First-principles data

crystal	symmetry	case	theory	remark	result
Sr4Ag6AlGaSn8	I-42m, no. 121	-	PBEsol	doubtful	density of states within about 0.4 eV of the Fermi level 0.271 states/eV per atom
PdAu9Ag2	P4/mmm, no. 123	-	optB86b-vdW	-	density of states within about 0.4 eV of the Fermi level 0.306 states/eV per atom
MgRhPdGa	F-43m	-	r2SCAN+D3(BJ)	-	density of states within about 0.4 eV of the Fermi level 0.365 states/eV per atom
ScZr3N4	Pm-3m, no. 221	-	PBEsol	-	density of states within about 0.4 eV of the Fermi level 0.302 states/eV per atom
MgCuSnS4	Imma	neutral S-on-Cu antisite, 28-atom cell	HSE06	doubtful: the cell, or its vacuum, may be too small for this result	density of states within about 0.4 eV of the Fermi level 0.325 states/eV per atom
Mg4In5Ga	P-1	-	rMS-RPBEl	-	density of states within about 0.4 eV of the Fermi level 0.383 states/eV per atom
Li3LaNb4O12	Im-3, no. 204	Ag on the Li site (Ag_Li), site fraction 1/6	SCAN+rVV10	-	density of states within about 0.4 eV of the Fermi level 0.198 states/eV per atom
UCu2Ge2	I4/mmm, no. 139	Y on the U site (Y_U), site fraction 1/5	LDA	-	density of states within about 0.4 eV of the Fermi level 1.255 states/eV per atom; spin polarisation near the Fermi level 70.46 %; net spin moment of the cell 9.884 μB; largest spin moment on one atom 2.088 μB
HfZrV4	F-43m	Nb substituting for Hf, 1 in 4	HSE06	-	density of states within about 0.4 eV of the Fermi level 1.420 states/eV per atom
Ba2ZnAl2	C2/m, no. 12	Au on the Zn site (Au_Zn), site fraction 1/7	r2SCAN+SOC	-	density of states within about 0.4 eV of the Fermi level 0.721 states/eV per atom
SrAgCuGe2	I-4m2, no. 119	neutral Sr vacancy (V_Sr), 25-atom supercell	PBEsol	-	density of states within about 0.4 eV of the Fermi level 0.398 states/eV per atom
tetragonal ZnV2O4	-	Pd on the Zn site (Pd_Zn), site fraction 1/4	r²SCAN	not the ground state; doubtful: the cells may differ in a second way, such as a distortion that only some of them made, so their differences needn't come from the stated change	density of states within about 0.4 eV of the Fermi level 0.463 states/eV per atom
PdZn7	Fm-3m, no. 225	Al on the Zn site (Al_Zn) (next to 12 Zn), site fraction 1/28	AM05	-	density of states within about 0.4 eV of the Fermi level 0.272 states/eV per atom
BaMg2AgGe	I4mm, no. 107	Sn on the Ge site (Sn_Ge), site fraction 1/5	r²SCAN	-	density of states within about 0.4 eV of the Fermi level 0.424 states/eV per atom
LaCu2Zn2	I4/mmm, no. 139	-	r²SCAN	-	density of states within about 0.4 eV of the Fermi level 0.623 states/eV per atom
PtNi4	I4/m	neutral H interstitial, 30-atom cell	SOGGA11	-	density of states within about 0.4 eV of the Fermi level 1.558 states/eV per atom; spin polarisation near the Fermi level -48.31 %; net spin moment of the cell 16.13 μB; largest spin moment on one atom 0.644 μB